Within HSE06, LaCuBi₂ in P4/nmm is found to have a volume of 26.7 Å³/atom. Within PBEsol, V₄GaGe in P4/mmm is found to have a volume of 13.3 Å³/atom. Within vdW-DF3-opt2, Pt₃Se₄TeS in Cm is found to have a volume of 20.9 Å³/atom. Within PET-OMAD-S (machine-learned potential), Ga2Al2As3Bi in Cmm2 is found to have a volume of 24.9 Å³/atom.